HSE06 gives the complex formed by Mg-site Li and Mg-site Ga in rock-salt MgO (charge -1, spin 1/2, about C2v symmetry, nucleus: Ga with 4 O at 2.03 to 2.19 Å, part of the defect and with the most spin) (remark: this charge is never the stable one) a quadrupole coupling eQVzz/h of ⁶⁹Ga of 9.35 MHz, a field-gradient asymmetry η of 0.02, a net spin on the atom (in its Voronoi cell) of 0.398 electrons, a net s spin on the atom (in its PAW sphere) of 0.372 electrons, a net p spin on the atom (in its PAW sphere) of 0.028 electrons and a net d spin on the atom (in its PAW sphere) of -0.003 electrons. HSE06 on r²SCAN geometries gives an O atom (bonded to 1 Ga and 3 Zn; to 1 Ga and 2 Zn without the defect; 3.87 Å from the defect) at interstitial H (charge -1; as a hydroxyl; nearest metals Zn at 2.4 Å, Zn at 2.5 Å, Zn at 2.6 Å, Zn at 2.6 Å and Ga at 3.2 Å) in a-Ga-Zn-O (cation ratio Ga:Zn = 1:2) (remark: such values missed their lab check; a learned potential made the glass; metals trap two of the electrons, and in HSE06 such forms are almost never as stable as charge +1; includes a lasting rearrangement of the glass) a quadrupole coupling C_Q of ¹⁷O of -2.62 MHz. r2SCAN gives Sc-site Co in cubic Sc₂O₃ [Ia3̄] (at the 8a Wyckoff position with 6 O nearest neighbours, average distance 2.12 Å) a distance from the Co atom to its nearest neighbour, O (charge +2) of 1.90 Å, a displacement of the Co atom from the lattice site (charge +2) of 0.00 Å, a distance from the Co atom to its nearest neighbour, O (charge +1) of 1.93 Å, a displacement of the Co atom from the lattice site (charge +1) of 0.00 Å, a distance from the Co atom to its nearest neighbour, O (charge -2) of 2.22 Å and a displacement of the Co atom from the lattice site (charge -2) of 0.02 Å. r²SCAN+rVV10//rev-vdW-DF2 predicts that CH₃O on Rh(211) with 5.6 preadsorbed Cl atoms per nm² (simulation cell of 1.07 nm² in the surface plane) (remark: the same calculation in rev-vdW-DF2 missed its lab check on clean surfaces; the slab's lower magnetic state isn't used) has a formation energy (against CH4(g), H2O(g) and H2(g)) of 1.18 eV and a change in adsorption energy from the clean surface (positive if weaker) of 0.80 eV. ωB97X-D3(BJ) predicts that the WBr₅ + TiCl₄ → WBr₄Cl + TiBrCl₃ ligand-exchange transition state in the gas phase (doublet manifold, reaction step 2 of 2) has a Ti-Br distance (bond that the reaction forms) of 2.53 Å and a Ti-Br Mayer bond order (bond that the reaction forms) of 0.72. one-shot HSE06 on r²SCAN+rVV10 orbitals and geometries gives a free-standing (-201) film of 6 cation layers cut from θ (C2/m) Al2O3 (indexed on a 11.8 × 2.9 × 5.6 Å cell, 2×1 cell, with 4 H2O taken up on each face per 41 Å² cell) (remark: the same calculation in r2SCAN+rVV10 missed its lab check) a surface energy (mean of both faces, relative to the crystal and free H2O at 0 K) of -0.7 J/m2 and an energy change from the bare film (per H2O taken up, negative if favorable) of -1.273 eV. HSE06 gives Sb on Ga's site in beta-Ga2O3 [C2/m] (charge +1, spin 1/2, on the Ga site with 6 O at a mean 2.00 Å, about Cs symmetry, nucleus: O with 2 Ga at 1.86 to 1.99 Å and 1 Sb at 2.05 Å, 2.05 Å from the atom with the most spin, mean of 2 alike) (remark: this charge is never the stable one) a principal ¹⁷O hyperfine value (smallest in size) of -91.5 MHz, a principal ¹⁷O hyperfine value (middle in size) of -91.9 MHz, a principal ¹⁷O hyperfine value (largest in size) of -141 MHz and a core-polarization part of the isotropic ¹⁷O hyperfine coupling of 12.0 MHz. DD-r²SCAN gives the complex formed by H in an interstitial position and a missing Si atom in beta-Si₃N₄ [P6₃/m] (spin-polarized, total moment 0 μB at charge state -1 and 1 μB at charge state -2, not the lowest-energy structure but a metastable one at charge state -2) (remark: a lower electronic state was found; one charge is never the lowest (negative U); one vibration describes it poorly; such values missed their lab check) a Huang Rhys factor (charge -1, from the geometry of charge -2) of 27, an effective phonon energy (charge -1, along the -1/-2 configuration coordinate) of 91 meV, a Huang Rhys factor (charge -2, from the geometry of charge -1) of 96 and an effective phonon energy (charge -2, along the -1/-2 configuration coordinate) of 34 meV. optB88-vdW//rev-vdW-DF2 predicts that the reaction Co(tmeda)Cl₂* + SiI₃* → Co(tmeda)Cl* + SiClI₃* on Si-terminated CoSi₂(111) (tmeda: tetramethylethylenediamine) (remark: the same calculation in rev-vdW-DF2 missed its lab check; close to its periodic image, so may depend on the cell's size; the path may rise further; the barrier may be far too high, as the path may not begin at the reactant's lowest pose; only an estimate, as no saddle converged) has an activation barrier from the separately adsorbed reactants of 1.67 eV. r²SCAN on HSE06 geometries gives Al on La's site next to a vacancy of O in hexagonal La2O3 [P-3m1] (charge +1, spin 1/2, on the O site with 6 La at a mean 2.73 Å, about Cs symmetry, nucleus: La with 6 O at 2.32 to 2.70 Å, 4.15 Å from the atom with the most spin, mean of 2 alike) a net spin on the atom (in its Voronoi cell) of 0.105 electrons. r2SCAN gives an O atom (bonded to 1 Ga and 3 Zn at 1.82 to 2.41 Å) in amorphous In-Ga-Zn oxide (In:Ga:Zn = 1:3:6) (defect-free, quenched sample 8) (remark: such values missed their lab check; a learned potential made the glass) a quadrupole coupling C_Q of ¹⁷O of 3.57 MHz and a field-gradient asymmetry η of 0.76. DD-r²SCAN gives Al-site Zn in zinc-blende AlAs (lowest-energy configuration for each charge state) (remark: not checked against measurements) a relaxation volume (charge -1, Fermi level at the valence band top) of 0.5 Å³, a relaxation volume (charge -1, Fermi level at the conduction band bottom) of 3.4 Å³, a slope of the formation energy with tensile biaxial strain in the (001) plane (charge -1, Fermi level at the valence band top) of -2 meV/% and a slope of the formation energy with tensile strain under uniaxial stress along [110] (charge -1, Fermi level at the valence band top) of -1 meV/%. rev-vdW-DF2//r²SCAN+rVV10 gives the etch step *Ga + *NH2 + HBr(g) → *Ga-Br + NH3(g) (HBr turning NH2 into NH3; once the site has reacted with 1 HBr) on GaN(10-10), with one OH on each top Ga and one H on each top N (0.99 nm² cell) (remark: not checked against measurements; other bonds change too) a reaction energy (from the separated reactants to the separated products) of 0.03 eV and a reaction energy (from the separated reactants to the separated products, at the best site found) of 0.06 eV. binary-encounter-Bethe (BEB) theory on G0W0 levels//ωB97X-D3(BJ) predicts that gaseous PtBr2(CO) (name: dibromo(carbonyl)platinum) (remark: not checked against measurements) has a total electron-impact ionization cross section at 10 eV of 0.0895 Å², a total electron-impact ionization cross section at 12 eV of 1.11 Å², a total electron-impact ionization cross section at 15 eV of 3.68 Å², a total electron-impact ionization cross section at 20 eV of 7.60 Å², a total electron-impact ionization cross section at 30 eV of 12.8 Å² and a total electron-impact ionization cross section at 50 eV of 16.7 Å². rev-vdW-DF2 gives the elementary step CH₃CH₂OH* → CH₂CH₂OH* + H* on C₆H₆-covered Mo(110) with 1.7 preadsorbed C₆H₆ per nm² (simulation cell of 1.75 nm² in the surface plane) a C-H distance in the transition state (breaking bond) of 1.47 Å, a magnitude of the transition state's imaginary frequency (rigid slab) of 1079 cm-1, a net Bader charge on the adsorbate in the transition state of -0.45 e and a zero-point correction to the forward barrier of -0.16 eV. r2SCAN gives C on Hf's site near the interface of monoclinic HfO2(001) on amorphous SiO2 (interface 2, 0.4 Å deep in monoclinic HfO₂, 7 bonds to O) (remark: one site in one model; a metastable level in HSE06; includes a wider rearrangement of the stack; the same calculation in HSE06 missed its lab check) a transition level above valence band of monoclinic HfO2 (+1/0) of 0.42 eV. r2SCAN predicts that brittle cleavage along a (111) sheet of Cr solutes occupying Ir lattice sites in Ir [Fm3̄m] (chromium sheet concentration 3.91/nm², equivalent to 1 in every 4 primitive planar cells, neutral supercell, to be split at an interlayer distance of 2.22 Å, Cr in the still intact crystal) (remark: r2SCAN probably overstates the clean faces' magnetism) has a Bader charge of Cr of 1.14 e, a shortest Cr-Ir distance of 2.7 Å, a magnetic moment of Cr of 2.38 μB and an expansion normal to the sheet of 0.01 Å. HSE06 gives the complex formed by Zr-site Y and Zr-site Mg in monoclinic ZrO₂ [P2₁/c] (charge 0, spin 1/2, about C1 symmetry, nucleus: Zr with 7 O at 2.11 to 2.28 Å, 3.12 Å from the atom with the most spin) a quadrupole coupling eQVzz/h of ⁹¹Zr of -41.8 MHz, a field-gradient asymmetry η of 0.16, a net spin on the atom (in its Voronoi cell) of -0.005 electrons, a net s spin on the atom (in its PAW sphere) of -0.001 electrons and a net d spin on the atom (in its PAW sphere) of -0.004 electrons. r2SCAN predicts that extra Ga atom at an interstitial site near the amorphous Al₂O₃/amorphous InGa₃Zn₂O₈ interface (in a-InGa₃Zn₂O₈, 1.8 Å from interface 1, nearest neighbours 4 O (q = +3) and 3 O + 1 Zn (q = +1)) (remark: one site in one model; includes a wider rearrangement of the stack; not converged with the cell's size; an unsure charge correction; its depth differs with its charge; the same calculation in HSE06 missed its lab check) has an effective correlation energy U (charge +2) of -0.98 eV. ωB97M-V//ωB97X-D3(BJ) predicts that the metathesis reaction RhCl(CO)₂ + SiF₄ → RhF(CO)₂ + SiClF₃ in the gas phase has a Eckart tunneling factor at the highest transition state (100 °C) of 1, a Eckart tunneling factor at the highest transition state (200 °C) of 1, a Eckart tunneling factor at the highest transition state (300 °C) of 1 and a Eckart tunneling factor at the highest transition state (400 °C) of 1. rev-vdW-DF2 predicts that Nb on Pd's site in free-standing monolayer PdSe2 (pentagonal) (remark: a lower bound, as the guest's own compounds aren't counted; not checked against measurements) has a formation energy when neutral (Se-rich, with Nb from bcc Nb) of 0.10 eV and a formation energy when neutral (Pd-rich, with Nb from bcc Nb) of 0.48 eV. r²SCAN+rVV10 predicts that the Ru(101̄0) surface carrying 6.5 adsorbed fluorine atoms per nm², with no termination before adsorption (lateral cell area of 0.92 nm²) (remark: its electronic state is in doubt; r2SCAN+rVV10's magnetism here may be an artefact) has a mean Bader charge before the modification (surface Ru bonded to 1 F of the added atoms) of -0.04 e, a mean Bader charge after the modification (surface Ru bonded to 1 F of the added atoms) of 0.26 e, a mean length of the intact back bonds to Ru before the modification (surface Ru bonded to 1 F of the added atoms) of 2.627 Å and a mean length of the intact back bonds to Ru after the modification (surface Ru bonded to 1 F of the added atoms) of 2.627 Å. r2SCAN predicts that In_P at the In core of the 90° Shockley partial dislocation in InP [F4̄3m] (Burgers vector 1/6⟨112⟩, line along ⟨110⟩, glide plane (111), core structure: glide set, with the double-period reconstruction, one defect per 16.7 Å of line) has a distance from In to its nearest atom (in the bulk, charge 0) of 2.74 Å, a Löwdin charge of In (in the bulk, charge 0) of -0.16 e, a Hirshfeld moment of In (in the bulk, charge 0) of 0.51 μB and a relaxation volume (in the bulk, charge 0) of 18.3 Å³. r2SCAN gives V_O with added F near the a-Al₂O₃/a-SiO₂ interface (at a depth of 1.7 Å in amorphous SiO₂ from interface 1) (remark: one site in one model; not checked against measurements) a binding energy (positive if bound) relative to interstitial F 4.7 Å into the amorphous SiO2 (Fermi level at the VBM of amorphous Al2O3) of 4.20 eV and a binding energy (positive if bound) relative to interstitial F 4.7 Å into the amorphous SiO2 (Fermi level at mid-gap of amorphous Al2O3) of 3.42 eV.